Simulation summary

formula, space group, system, theory, density of states within about 0.4 eV of the Fermi energy [states/eV per atom]
Sn2Nb, Fddd, uniaxially strained by -2.4% along [001], r2SCAN meta-GGA, 0.474